Simulation summary

At the PET-OMat-S (machine-learned potential) level, the point defect Ca_Li in C2LiNa (space group Imm2, no. 44) (site fraction 1/8) shows a ΔE_sub of -0.48 eV.